Simulation summary

* HfNb2WC3 in R3m, #160, Mo incorporated on the Nb sublattice (3-fold site), on 1 of 14 sublattice sites: r2SCAN length of lattice vector a 3.139 Å, cell parameter along the c axis 30.54 Å, average distance from the dopant site to its 3 nearest neighbors 2.158 Å, change in cell volume per atom -0.508 %
* HfP2O6F2 in P-3m1, #164: GW (G0W0 from HSE06) theoretical band gap 8.69 eV